Computed values

According to optB86b-vdW on r²SCAN geometries, W migration by the vacancy mechanism in Cu [Fm-3m] (on Cu's site, paired with a vacancy of Cu) (remark: not checked against measurements) has a migration barrier (in all three dimensions) of 1.08 eV, a top of the highest hop in which the guest moves (above the lowest guest-vacancy pair) of 1.08 eV and a solute-vacancy binding energy (positive if they attract) of 0.04 eV.
At the ωB97M-V//PBE0-D3(BJ) level, the gas-phase reaction AlH2Ph → AlH + C6H6 (remark: not checked against measurements) shows a reaction enthalpy at 298 K of 117.8 kJ/mol, a Gibbs energy of reaction at 298 K and 1 bar of 83 kJ/mol, a Gibbs energy of reaction at 500 K and 1 bar of 59 kJ/mol and a Gibbs energy of reaction at 700 K and 1 bar of 36 kJ/mol.
At the HSE06 level, a Fe substitutional on Al in zinc-blende AlP [F-43m] (remark: a further charge may be stable; this method missed its lab check) shows a highest stable charge of 0.00 e and a lowest stable charge of -1 e.
According to optB86b-vdW, a parallel WSe2 bilayer whose stacking order changes from AbA BcB to AbA CaC as one layer slides over the other (stacking listed bottom to top, anions in uppercase) (remark: the same calculation in r2SCAN+rVV10 missed its lab check; sensitive to the choice of valence shells) has a width of a shear domain wall (Frenkel-Kontorova model) of 4.16 nm.